CdTaVO6 (space group Cm) by CHGNet 0.3.0 (machine-learned potential) -> volume 13 Å³/atom
HfGeO4 (space group Fmmm) by MACE-MPA-0 (machine-learned potential) -> energy of formation -2.6 eV/atom
NaBiO2(001) (space group P21/m), film thickness 6.5 Å by PBE (remark: doubtful: the cells may differ in a second way, such as a distortion that only some of them made, so their differences needn't come from the stated change) -> ionization energy 4.3 eV
ZrSnS4, 2D slab by MS2 -> ionization energy 6.9 eV